Computed values

Sn₄S₂TeSe (space group Pm), -2.4% biaxial strain in the (001) plane by mBJ (remark: doubtful) => calculated minimum direct band gap 0.975 eV
CoPdNi₂ (space group I4̄m2) by EAM (force field) => lowest zone-centre optic mode frequency (negative when imaginary) 161.0 cm-1